formula	case	functional	WBI(Mn–O_alcohol)	smallest Mn–O_carboxyl WBI	WBI_max for Mn–O(carboxyl)	lowest Wiberg index between manganese and an aqua ligand	max. WBI(Mn–OH2)
uncharged aqueous species [Mn(C6H5O7)(H2O)3]	octahedral, quintet, ligand bound by 1 alcohol O and 2 carboxyl O, protonated at carboxyl O; ligand, in any protonation state: citrate	ωB97M-V/SMD//B3LYP-D4 with no outer waters	0.66	0.22	0.41	0.16	0.26